DFT results

[DFT (PBEsol)] NiAgCu2In2 [P3m1], Cd_Ag, 1 out of 6: energy of substitution = 0.0 eV
[hybrid DFT (HSE06)] KAu2PSe4 [I222], Sb_P, 1 out of 4 (remark: doubtful: it includes the strain energy of another functional's geometry): energy of substitution = 0.1 eV
[MS-B86bl] CaAu4Cd2 [I4/mmm], Pt_Au, 1 out of 16 (remark: doubtful: it includes the strain energy of another functional's geometry): energy of substitution = 0.1 eV
[optB86b-vdW] LiNbO3-type ZnTiO3 [R3c], Ir_Zn, 1 out of 8 (remark: doubtful: it includes the strain energy of another functional's geometry): energy of substitution = 3.8 eV